MACE-MPA-0+D3(BJ) (machine-learned potential) run on hexagonal H₂CdO₂, neutral point defect V(Cd), -1.6% biaxial strain in the (0001) plane of the ordered structure, 45-atom supercell, referenced to the pure elements finished: formation energy = 3.1 eV
GGA-PBEsol run on Nb2W3 (I4/mmm), neutral W vacancy (next to 8 W), 25-atom cell, W-rich finished: formation energy = 4.7 eV
LDA run on ordered W₀.₅Mo₀.₅Ge₀.₅Si₁.₅ (No. 99), neutral point defect V(Si) (next to 1 Ge, 1 Mo, 4 Si and 4 W), 24-atom simulation cell, with respect to the elemental phases finished: formation energy = 2.9 eV
GGA-PBEsol run on C5 Si1 (No. 156), neutral point defect V(C) (site 1 of 5), +0.75% biaxial strain in the (0001) plane (cubic {111}), 54-atom supercell, Si-rich conditions finished: formation energy = 0.6 eV
PBE+D3 run on tetragonal SnO, neutral point defect Snᵢ, O-rich limit, 32-atom supercell finished: formation energy = 5.9 eV
PET-MAD-S 1.6 (machine-learned potential) run on ordered In₀.₅Ga₀.₅As (No. 38), neutral point defect Ga(In) (site 3 of 3), 32-atom simulation cell, with respect to the elemental phases finished: formation energy = -0.1 eV
PET-OMAD-S (machine-learned potential) run on As2 Ga2 In1 Sb1 (No. 156), neutral point defect Sb(In), 24-atom simulation cell, with respect to the elemental phases finished: formation energy = 1.4 eV
GGA-PBE run on ordered Si₁.₅Ge₀.₅C (No. 25), neutral point defect V(Si) (site 2 of 4), 24-atom simulation cell, with respect to the elemental phases (remark: doubtful: it includes the strain energy of another functional's geometry) finished: formation energy = 0.2 eV
PBE+D4 run on Al2 Ga3 In1 N6 (No. 156), neutral point defect In(Ga) (site 2 of 3), 36-atom simulation cell, with respect to the elemental phases (remark: doubtful: it includes the strain energy of another functional's geometry) finished: formation energy = 1.6 eV
optB88-vdW run on ordered Sb₂S₀.₅Se₁.₅Te (No. 1), neutral point defect Te(Se) (site 1 of 3), 30-atom simulation cell, with respect to the elemental phases finished: formation energy = 0.3 eV
PET-OMat-S (machine-learned potential) run on Mg1 O2 Pb1 (No. 129), neutral point defect Pb(Mg), 32-atom simulation cell, with respect to the elemental phases finished: formation energy = 3.7 eV
SevenNet-l3i5 (machine-learned potential) run on NaZnAs (P4/nmm), neutral Zn interstitial, 24-atom cell, from the pure elements finished: formation energy = 1.8 eV
MACE-MPA-0+D3(BJ) (machine-learned potential) run on Ge1 Hf1 O4 (No. 65), neutral point defect V(Hf), 24-atom simulation cell, with respect to the elemental phases finished: formation energy = 15.6 eV
SevenNet-l3i5 (machine-learned potential) run on β-Si₃N₄, neutral point defect Nᵢ, Si-rich limit, 28-atom supercell finished: formation energy = 6.7 eV
LDA run on MoSiC2 (P3m1), neutral Si vacancy (site 2 of 2), 32-atom cell, from the pure elements (remark: doubtful: it includes the strain energy of another functional's geometry) finished: formation energy = 6.6 eV
PBE+D3(BJ) run on Al1 In1 O3 (No. 194), neutral point defect V(Al), 30-atom simulation cell, with respect to the elemental phases (remark: doubtful: it includes the strain energy of another functional's geometry) finished: formation energy = 11.9 eV
PET-OMat-S (machine-learned potential) run on ordered Mg₀.₅Zn₀.₅O (No. 156), neutral point defect Mg(Zn), 36-atom simulation cell, with respect to the elemental phases finished: formation energy = -2.4 eV
GGA-PBEsol run on Cr1 Cu1 S2 (No. 160), neutral point defect S(Cu), (0001) biaxial strain ε = +3%, 28-atom cell, relative to the pure elements finished: formation energy = 1.3 eV
LDA run on dolomite CaMgC₂O₆, neutral point defect V(C), 40-atom simulation cell, with respect to the elemental phases (remark: doubtful: it includes the strain energy of another functional's geometry) finished: formation energy = 10.1 eV
WC run on ordered Sn₀.₁₂₅Si₀.₃₇₅Ge₀.₅ (No. 8), neutral point defect Si(Ge) (site 2 of 4), 32-atom simulation cell, with respect to the elemental phases (remark: doubtful: it includes the strain energy of another functional's geometry) finished: formation energy = 0.1 eV
LDA run on β-tin Si (No. 141), neutral point defect V(Si), 32-atom simulation cell, with respect to the elemental phases (remark: doubtful: it includes the strain energy of another functional's geometry) finished: formation energy = 1.1 eV [expt.: Si (Fd-3m): vacancy formation energy = 3.6 eV (error 0.5 eV)]
LDA run on S2 W1, neutral point defect V(S) in a sheet, W-rich limit, 36-atom supercell (remark: doubtful: it includes the strain energy of another functional's geometry) finished: formation energy = 1.9 eV
r2SCAN+rVV10 run on Nb5 Te4 (No. 87), neutral point defect Hᵢ, Nb-rich limit, 27-atom supercell (remark: doubtful: it includes the strain energy of another functional's geometry) finished: formation energy = 0.0 eV
MACE-MPA-0 (machine-learned potential) run on La5 Sn3 (No. 193), neutral point defect V(Sn), La-rich limit, 32-atom supercell finished: formation energy = 0.9 eV
GGA-PBEsol run on NaYAsBr (P4/mmm), neutral Y interstitial, 32-atom cell, from the pure elements finished: formation energy = 2.3 eV
LDA run on Ag1 Na1 Se1 (No. 129), neutral point defect Ag(Na), 24-atom simulation cell, with respect to the elemental phases finished: formation energy = 2.0 eV
PET-OMat-S+D3(BJ) (machine-learned potential) run on orthorhombic Sb₂Se₃ (No. 62), neutral point defect V(Sb) (6-fold site), Sb-rich limit, 40-atom supercell finished: formation energy = 2.1 eV
r²SCAN run on C15 TaV₂ (No. 227), neutral point defect Vac(V), V-rich limit, 24-atom supercell finished: formation energy = 2.8 eV
optB88-vdW run on ordered In₀.₄Ga₀.₂Al₀.₄As (No. 8), neutral point defect Ga(Al) (site 2 of 2), 30-atom simulation cell, with respect to the elemental phases (remark: doubtful: it includes the strain energy of another functional's geometry) finished: formation energy = 0.6 eV
PET-OMat-S (machine-learned potential) run on Ba1 Bi1 Pd2 Sb1 (No. 25), neutral point defect Biᵢ, 30-atom simulation cell, with respect to the elemental phases finished: formation energy = 2.0 eV
PBE+D3(BJ) run on Cl3 Zr1 (No. 193), neutral point defect V(Zr), Cl-rich limit, 24-atom supercell finished: formation energy = -6.3 eV
LDA run on GeSi11 (Pmm2), neutral O interstitial, 24-atom cell, Si-rich (remark: doubtful: it includes the strain energy of another functional's geometry) finished: formation energy = -3.3 eV